DFT results

At the rSCAN level, TaW (No. 146) (remark: doubtful: it includes the strain energy of another functional's geometry) shows a mixing energy relative to Ta and W in the Pm-3n structure of 2.318 meV per atom.